## AlCu in R-3m
r2SCAN results
density of states within about 0.2 eV of the Fermi level: 0.299 states/eV per atom

## zinc blende Si0.5Ge0.5, ε_biax = -0.75% in the (001) plane
GLLB-SC results
electron effective mass: 0.27 electron masses